{"formula": "ordered Ga0.75Al0.25P", "sg": "No. 215", "case": "B_P, ordered alloy", "xc": "DD-RSH-CAM", "B–Ga nearest-neighbour bond length for charge 0 [Å]": 2.13, "off-centre displacement of the B atom at charge 0 [Å]": 0.08, "B–Ga nearest-neighbour bond length for charge -1 [Å]": 2.09, "off-centre displacement of the B atom at charge -1 [Å]": 0.09, "B–Ga nearest-neighbour bond length for charge -2 [Å]": 2.07, "off-centre displacement of the B atom at charge -2 [Å]": 0.02}